Computed values

Q: What does r²SCAN give for Mg3Cu2Tl in P4/mmm?
A: The volume is 18.2 Å³/atom.